Task: estimate the r2SCAN+rVV10 result for triclinic C16H12CoN8 [P-1].
Answer: elastic modulus c45 4.0 GPa, elastic modulus c46 8.5 GPa and elastic modulus c56 5.6 GPa

Q: What does r2SCAN+rVV10 give for BaSrAs4 [Pm]?
A: The elastic modulus c11 is 76.2 GPa, the elastic modulus c12 is 35.1 GPa, the elastic modulus c13 is 34.5 GPa, the elastic modulus c22 is 83.4 GPa, the elastic modulus c23 is 31.8 GPa and the elastic modulus c33 is 59.4 GPa.